DFT results

the reaction NH3* → NH2* + H* on Rh(211) precovered with 1.7 acac per nm², 1.78 nm² cell, acac: acetylacetonate / rev-vdW-DF2 / N-H distance in the transition state (breaking bond): 1.43 Å / magnitude of the transition state's imaginary frequency (rigid slab): 1101 cm-1 / net Bader charge on the adsorbate in the transition state: -0.04 e / zero-point correction to the forward barrier: -0.18 eV